rVV10 run on Mn3FeNi4 (P4/mmm) finished: softest optical mode frequency at q = 0 (negative if unstable) = 90.54 cm⁻¹
GGA-PBEsol run on Sc2VAsO8 (I-4), +2% uniaxial strain parallel to [001] finished: average electron effective mass = 3.30 m0
SCAN+rVV10 run on In3BP4 (Amm2) finished: mh* (harmonic average over directions) = 0.134 m0
HISS run on Mg3NbIr4 (Cmmm) (remark: doubtful: it includes the strain energy of another functional's geometry) finished: E − E(P4/mmm ordering) = 18.06 meV per atom
PET-OMat-S (machine-learned potential) run on Mn2Al3Ga3 (P2/m) finished: softest optical mode frequency at q = 0 (negative if unstable) = 107.9 cm⁻¹
r²SCAN+SOC run on Ti2GeN (R-3m) finished: formation energy from the elements = -1.2 eV/atom
SevenNet-l3i5+D3(BJ) (machine-learned potential) run on Mg2SiTe4 (I-42m) finished: Hill shear modulus = 9.39 GPa, isotropic Young's modulus in the Voigt–Reuss–Hill (VRH) scheme = 25.21 GPa, C11 = 36.43 GPa, C12 = 15.04 GPa, C13 = 28.07 GPa, C33 = 39.92 GPa
LDA run on Fe2Ga3 (P-3m1) finished: formation energy from the elements = -0.2 eV/atom
GGA-PBEsol run on In2Ge2O7 (Fd-3m), +2.4% uniaxial strain along [110], other dimensions held finished: energy relative to the unstrained structure = 5.172 meV per atom, uniaxial tensile stress (negative in compression) = 6.992 GPa
HSE run on EuLiTeF (P4/nmm) finished: largest atomic spin magnetic moment = 6.882 Bohr magnetons
vdW-DF-C09 run on PbF4 (C2/c) (remark: doubtful) finished: mh* (harmonic average over directions) = 1.143 m0
GGA-PBEsol run on HfO (P-62m), -2% uniaxial strain parallel to [11-20] finished: DOS near EF (about ±0.2 eV) = 0.029 states/eV per atom, energy relative to the unstrained structure = 4.969 meV per atom, uniaxial tensile stress (negative in compression) = -6.503 GPa
MACE-MPA-0 (machine-learned potential) run on SrZrIrAl (F-43m) finished: mean atomic volume = 19 Å³ per atom
r²SCAN run on In2Al3AsSb4 (R3m) finished: mean atomic volume = 30 Å³ per atom
RPA@PBEsol run on FeRh2Al4 (I4/mmm) (remark: doubtful: it includes the strain energy of another functional's geometry) finished: formation energy from the elements = -0.7 eV/atom
r²SCAN run on Ru3CoNiAl5 (P4mm), pressurized to 8 GPa finished: a-axis lattice constant = 2.917 angstrom, lattice constant c = 14.32 angstrom, ρ = 7.575 g/cm³, mean nearest-neighbour (NN) spacing = 2.499 angstrom, minimum distance from Ru to its nearest neighbors = 2.496 angstrom, longest center-to-vertex distance in the Ru coordination polyhedron = 3.008 angstrom